Computed values

Task: estimate the DD-PBE0 on HSE06 geometries result for vanadium replacing Ti in anatase TiO2 (charge 0, spin 1/2, about Cs symmetry, nucleus: Ti with 6 O at 1.90 to 1.99 Å, 3.01 Å from the atom with the most spin, mean of 2 alike) (remark: not checked against measurements).
Answer: quadrupole coupling constant eQV_zz/h for titanium-47 4.15 MHz

Q: What does r²SCAN molecular dynamics give for one impact of a neutral 25 eV Ar atom on unpassivated a-Al2O3 (incident along the normal, aimed at a point 0.1 Å from the highest atom, which is O, on a line that passes 0.10 Å from O at the top and 1.49 Å from Al 0.5 Å below the top, slab at 0 K, at the moment of the greatest force on the projectile) (remark: one trajectory, not a mean; a learned potential made the glass)?
A: The force felt by the impacting particle is 23.3 eV/Å, the separation between the projectile and its nearest O neighbour is 1.62 Å and the projectile depth below the topmost host atom (negative if above) is -1.27 Å.

Q: What does rev-vdW-DF2 on r²SCAN+rVV10 geometries give for the reaction Si-OH + H2S → Si-SH + H2O of one molecule with one Si-OH bond in amorphous SiO2 with one OH group per six Si atoms (Si36O75H6 model) (at one 1.61 Å bond picked as typical, with the attacked Si bonded to 4 O, and the leaving O to 1 H and 1 Si at an angle of 120° to the bond) (remark: the same calculation in r2SCAN+rVV10 missed its lab check on reaction energies; the glass is a bond-switching model)?
A: The energy of reaction (referenced to the free gas and pristine glass, with the byproduct desorbed to the gas phase, negative when favorable) is 0.64 eV.

Task: estimate the RPBE on rescaled r²SCAN geometries result for a free-standing (112) slab, 0.2 nm thick, of Pt2Si [I4/mmm] (1 atomic layer, 300 K, current along [1-10]) (remark: not checked against measurements).
Answer: G_ball/W 3.00 G₀/nm, ballistic conductance per unit area 1.13 ×10¹⁵ S/m², bulk-normalized ballistic conductance per area 2.12 and σ/σ_bulk (same constant τ) 2.24

Q: What does optB88-vdW//rev-vdW-DF2 give for the reaction MoCp2* + H* → Mo(Cp)* + CpH* on Mo/N-terminated β-Mo2N(001) (remark: the same calculation in rev-vdW-DF2 missed its lab check; an adsorbate's ring lies on the surface, and has nearly left its metal; a lower path, on which other bonds change too, may exist; only an estimate, as no saddle converged)?
A: The activation barrier with respect to the separately adsorbed reactants is 2.29 eV.

Task: estimate the DD-r²SCAN + one-dimensional multiphonon theory with HSE06 coupling result for the F-vacancy pair (FC–VC) in 4H-SiC (on the quasi-cubic site of C and the quasi-cubic site of C, net spin 0 μB at charge +1 and 1 μB at charge 0, in a metastable form at charge +1) (remark: one vibration describes it poorly; other routes probably dominate; such values missed their lab check badly, and real capture can be far faster).
Answer: direct MPE hole capture cross section at 300 K (initial charge 0) 6.6e-24 cm²

Task: estimate the r²SCAN+rVV10 result for the band of the Hf-Cl stretch of Cl bonded to Hf (one mode per cell) at the reacting site after the step HfCl4 → HfCl3* + Cl* on bare (111)-oriented Rh (1.0 nm² cell) (remark: such values missed their lab check in r2SCAN+rVV10; noisy force constants; the product may have lower forms).
Answer: ω_harm 368 1/cm

Task: estimate the HSE06 ΔSCF on r²SCAN geometries result for the B-vacancy pair (BBe–VO) in bromellite (BeO) (charge +1, atom: Be with 3 O at 1.61 to 1.63 Å, 1.7 Å from the defect) (remark: such values missed their lab check, which had only other elements).
Answer: EB(Be 1s) − EB(Be 1s, perfect crystal) 0.52 eV

Q: What does CCSD(T)//ωB97X-D3(BJ) give for the gas-phase DEA reaction ZrCl3(NSi2H6) + e⁻ → ZrCl2(NSi2H6) + Cl⁻ (remark: not checked against measurements)?
A: The minimum energy thermochemically required for the reaction at 0 K is 1.48 eV.

Task: estimate the HSE06-D3(BJ)//r²SCAN+rVV10 with a ωB97M-V cluster correction result for the etch step (*Si)SiF3 + *Ge-F → *Si-*Ge + SiF4(g), where the two that stay were already bonded before the step (SiF4 leaving, with a neighbour's F; once the site has reacted with 2 F2) on F-terminated Si0.5Ge0.5(100)-(2×1) with one F per dimer atom (at the Si that starts bonded to F at 1.56, F at 1.58, F at 1.60 and Si at 2.33 Å, whose 2.33 Å bond breaks, 1.22 nm² cell) (remark: r2SCAN+rVV10 missed its lab check on desorption; may include the relief of strain in an etched pit; one random arrangement of the alloy).
Answer: reaction energy for infinitely separated products -0.14 eV

Task: estimate the r²SCAN+rVV10//rev-vdW-DF2 result for the HI* dissociation step to H* + I* on Al3Sc(111), Al/Sc termination, 6.0 I per nm² precoverage (1.16 nm² cell) (remark: the same calculation in rev-vdW-DF2 missed its lab check on clean surfaces' barriers).
Answer: forward barrier Ea,fwd, referenced to the adsorbed reactant 0.15 eV, Ea,rev (from separately adsorbed products) 1.53 eV and saddle-point energy with respect to the gaseous reactant -0.11 eV

Q: What does DFT (r2SCAN) give for an O atom (bonded to 2 Ga and 1 Zn; 2.69 Å from the defect) at an O vacancy (charge 0; the missing O was bonded to 3 Ga; nearest metals Ga at 1.5 Å, Ga at 1.6 Å, Ga at 2.6 Å, Ga at 3.5 Å and Zn at 3.5 Å) in In-Ga-Zn oxide (amorphous, 1:4:1 metal atomic ratio) (remark: such values missed their lab check; a learned potential made the glass; the sign means little, as η is near 1)?
A: The oxygen-17 quadrupolar coupling C_Q is 4.26 MHz and the EFG asymmetry parameter η is 0.98.

Task: estimate the PBE0-D3(BJ)//ωB97X-D3(BJ) result for the gas-phase dissociative electron attachment e⁻ + WHEt5 → WEt5⁻ (rearranged) + H (remark: not checked against measurements).
Answer: minimum energy thermochemically required for the reaction at 0 K 1.25 eV

Task: estimate the hybrid DFT (HSE06) result for Mn on Hf's site in HfSiO4 [I41/amd] (charge -2, spin 5/2, about D2d symmetry, nucleus: O with 1 Si at 1.60 Å, 1 Hf at 2.03 Å and 1 Mn at 2.42 Å, 2.42 Å from the atom with the most spin, mean of 4 alike).
Answer: ¹⁷O principal hyperfine coupling constant (smallest in magnitude) -3.38 MHz, principal component of A(¹⁷O) with the second-largest magnitude -3.59 MHz, ¹⁷O A-tensor eigenvalue of largest magnitude -6.91 MHz and core correction A1c to the ¹⁷O Fermi-contact hyperfine coupling 0.45 MHz

Q: What does rev-vdW-DF2 give for the reaction Mo(N(CH3)2)4* → Mo(CH3NCH2)(N(CH3)2)3* + H* on Mo(321) precovered with 10.8 H per nm² (1.67 nm² cell) (remark: this method missed its lab check on clean surfaces' barriers; the barrier may be too low, as DFT didn't follow the whole path)?
A: The forward barrier Ea,fwd, referenced to the adsorbed reactant is 0.43 eV, the saddle-point energy with respect to the gaseous reactant is -2.48 eV and the transition-state destabilization relative to the clean surface, both energies referenced to the gas (positive = less stable) is 1.35 eV.

Task: estimate the LAK result for substitutional Y_Hf in a Mo(110)/m-HfO2(010)/Mo(110) stack with 5.6 excess O atoms per nm² (10.5 Å from the electrode's outer plane at interface 2, in the monoclinic HfO2, at a site bonded to 7 O, 9.4×10¹³ per cm²) (remark: one site in one model; not checked against measurements).
Answer: E_f at the electrode's Fermi level vs. hcp Y and hcp Hf -0.03 eV

Q: What does r²SCAN+rVV10 give for the reaction Ge-H* + AlMe3 → Ge-Me* + AlHMe2 (ligand's swap with surface hydrogen) on H-saturated Ge(100)-(2×1) dimer surface, one H per dimer atom (1.28 nm² cell)?
A: The zero-point energy correction to the activation energy from the adsorbed state is 0.02 eV, the ΔE_ZPE of the TS with respect to the separated reactants is 0.07 eV, the zero-point vibrational contribution to ΔE_ads in the pre-reaction state is 0.05 eV and the zero-point vibrational contribution to the energy of reaction, from isolated reactants to isolated products is 0.01 eV.

Q: What does DD-PBE0 on HSE06 geometries give for Ru on Ga's site in wurtzite GaN [P63mc] (charge 0, spin 1/2, about Cs symmetry, nucleus: Ga with 4 N at 1.94 to 1.96 Å, 3.11 Å from the atom with the most spin, mean of 2 alike)?
A: The CQ(⁶⁹Ga) is -4.38 MHz and the Voronoi spin population of the atom is 0.001 electrons.

Q: What does r²SCAN+rVV10 give for Cu(100) with adsorbed CHF3 and no other surface species or termination layer (coverage 0.99 per nm², intact) (remark: this method missed its lab check)?
A: The adsorption energy, negative when adsorption is favourable is -0.25 eV.

Q: What does DFT (r2SCAN) give for the B-S pair (BC–SC) in cubic diamond (C) (in its lowest form at each charge)?
A: The V_rel (q = -1, EF = VBM) is 10.4 Å^3, the trace of the relaxation volume tensor for q = -1, EF at the CBM is 9.6 Å^3, the (dE_f/dε_∥)_min over orientations, (001) biaxial strain, tension positive, q = -1, EF = E_VBM is -826 meV/%, the max. slope of formation energy vs. (001) biaxial tensile strain across orientational variants of the defect, q = -1, EF = VBM is -374 meV/%, the minimum ∂E_form/∂ε over orientations, uniaxial tension along [110] with lateral relaxation, charge state -1, Fermi level at Ev is -654 meV/% and the max. dE_f/dε over orientations (uniaxial stress ∥ [110], tensile ε > 0, q = -1, EF = E_VBM) is -161 meV/%.

Task: estimate the r²SCAN+rVV10 result for the band of the Si-N stretch of NH2 bonded to Si (3 modes per cell) at the reacting site before the step N-H* + Si(nPr)(OMe)3 → N-Si(nPr)(OMe)2* + MeOH on β-Si3N4(0001) (NH2: 6.0 nm⁻², NH: 6.0 nm⁻²) (1.5 nm² cell) (remark: such values missed their lab check in r2SCAN+rVV10).
Answer: intensity-weighted mean harmonic frequency 835 1/cm and harmonic frequency ω of the deuterated analog (D for H) 794 1/cm

Q: What does PBEsol on r²SCAN geometries give for Re-for-W substitution in amorphous Ru46W28N26 (mean over sites) (remark: not checked against measurements; a learned potential made the glass; only 2 sites gave a value)?
A: The formation energy of the substitutional atom, bulk Re and W references is 0.68 eV.

Q: What does DFT-PBEsol give for Al on the Ni site at the CSL interface between Si-terminated NiSi2(111) and Ta-terminated TaN(0001) in the WC structure (one solute atom per 0.88 nm², matched at 7:12 surface cells, rotated by 10.9°, TaN strained by -1% and -1%) (remark: the same calculation in r2SCAN missed its lab check; an idealized interface, with no sites tried inside the TaN; the conductor would break within itself first)?
A: The free-surface minus interface segregation energy per solute atom (Rice-Wang, negative = embrittling), with the solute on the NiSi2 fracture surface is 0.52 eV.

Task: estimate the harmonic transition-state theory on r²SCAN+rVV10//rev-vdW-DF2 result for the surface reaction SiI2CH3(a) → SiICH3(a) + I(a) on the Si termination of HfSi(210) (unit cell axes b < c < a) (remark: the same calculation in rev-vdW-DF2 missed its lab check on barriers).
Answer: log10 of the rate constant of the forward reaction in s⁻¹ at 200 °C 12.1, log10 of the rate constant of the forward reaction in s⁻¹ at 300 °C 12.2, log10 of the rate constant of the forward reaction in s⁻¹ at 400 °C 12.3 and log10 kb (s⁻¹ per site, unit coverages) at 300 °C 10.7